Simulation summary

Crystal, Case, Functional, Remark, Result
Au, Co on a lattice site, r²SCAN, the same calculation in PBEsol missed its lab check, "trace of the relaxation volume tensor -4.3 Å^3; biaxial strain coefficient of the formation energy, (111) plane, tensile strain positive 22 meV/%; formation energy change per unit tensile strain under [100] uniaxial stress 3 meV/%"
"Mo (110), bare", "reaction [C6H17N2Si]* + Mo(PhEt)2 → [C6H17N2Si]Mo(PhEt)* + PhEt (Mo(PhEt)2 = bis(ethylbenzene)molybdenum) at a full inhibitor layer of bis(dimethylamino)dimethylsilane (bound by SiMe2(NMe2)2 → SiC6H17N2* + ½ H2; 2.0 per nm²), 1.54 nm² slab cell, gas phase at 10 Pa", transition-state theory on r2SCAN+rVV10, not checked against measurements; an unconfirmed saddle; with estimated vibrations, "log10 of the pre-exponential factor for the reaction from the adsorbed state in s⁻¹ at 250 °C 12.5; log10 of the surface reaction rate constant relative to the adsorbed state, k in s⁻¹, T = 250 °C -9.0"
a-In–Ga–Zn–O with cation ratio In:Ga:Zn = 2:1:2, "In atom (bonded to 6 O at 2.09 to 2.46 Å), undefected host, quenched structure no. 2", LAK on r2SCAN geometries, "such values missed their lab check, which had only other elements; a learned potential made the glass", ¹¹⁵In nuclear quadrupole coupling constant (C_Q) 257 MHz
a single Mo adatom on two layers of pseudomorphic Ir on Rh(111), -, transition-state theory on PBEsol, not checked against measurements; the added element's arrangement is assumed, single-path hopping rate in the most favorable direction at 25 °C 1500 s⁻¹; single-path hopping rate in the most favorable direction at 100 °C 120000 s⁻¹; single-path hopping rate in the most favorable direction at 250 °C 1.6e+07 s⁻¹; single-path hopping rate in the most favorable direction at 400 °C 2.5e+08 s⁻¹